Computed values

[r²SCAN+rVV10] Ca2Rh4NiB4 (space group Fmmm), Au substituting for Rh (site 1 of 2), 1 in 12 (remark: doubtful: it includes the strain energy of another functional's geometry): substitution energy E_sub = 1.8 eV
[r2SCAN] Hg2Rh (space group P4/mmm), Zn replacing Hg (Zn_{Hg}), 1 in every 16 substituted: substitution energy E_sub = -0.2 eV
[r2SCAN] C6Nb5Ta (space group P-3m1), Si replacing C (Si_{C}) (site 3 of 3), 1 in every 24 substituted: substitution energy E_sub = 3.3 eV
[r2SCAN] AgCuIn2Te4 (space group I-42m), Cd replacing Ag (Cd_{Ag}), 1 in every 4 substituted: substitution energy E_sub = 0.0 eV
[PBEsol] trirutile magnesium ditantalate, Ge replacing Mg (Ge_{Mg}), 1 in every 4 substituted: substitution energy E_sub = 4.5 eV
[PBEsol] BiLa2Pd4Sb3 (space group P-4m2), Au replacing Pd (Au_{Pd}) (site 2 of 3), 1 in every 16 substituted: substitution energy E_sub = 0.7 eV
[rVV10] germanium(II) iodide (GeI2) (space group P63mc), Au replacing Ge (Au_{Ge}), 1 in every 8 substituted: substitution energy E_sub = 1.5 eV
[HSE06] As4Au3Ba2Cu (space group C222), Li replacing Au (Li_{Au}) (5-fold site), 1 in every 9 substituted: substitution energy E_sub = -0.5 eV
[r²SCAN+D3(BJ)] CdHgMg2Te4 (space group I-4), As replacing Te (As_{Te}), 1 in every 16 substituted (remark: doubtful: it includes the strain energy of another functional's geometry): substitution energy E_sub = 1.8 eV
[PBEsol] BaIn3Ru (space group R-3m), Ir replacing Ru (Ir_{Ru}), 1 in every 7 substituted: substitution energy E_sub = -0.3 eV
[r2SCAN] rock-salt MgSe (space group Fm-3m), Ge substituting for Se, 1 in 27 (remark: doubtful): substitution energy E_sub = 4.8 eV
[HSE06] CaLa3Pt8 (space group Cm), K substituting for La (next to 1 Ca, 3 La and 12 Pt), 1 in 9: substitution energy E_sub = 2.5 eV
[WC] chalcopyrite cadmium germanium diarsenide, Bi replacing Ge (Bi_{Ge}), 1 in every 10 substituted (remark: doubtful: it includes the strain energy of another functional's geometry): substitution energy E_sub = 1.1 eV
[LDA] ordered Sn0.375Ge0.375Si0.25 (space group Pmm2), C replacing Si (C_{Si}) (next to 2 Ge and 2 Sn), 1 in every 8 substituted (remark: doubtful: it includes the strain energy of another functional's geometry): substitution energy E_sub = 2.7 eV
[PBEsol] C4Nb4TiW (space group P-1), Sc replacing Ti (Sc_{Ti}), 1 in every 4 substituted: substitution energy E_sub = 0.3 eV
[HSE06] lithium aluminum ditelluride (LiAlTe2) (space group I-42d), Ga replacing Al (Ga_{Al}), 1 in every 16 substituted: substitution energy E_sub = 0.4 eV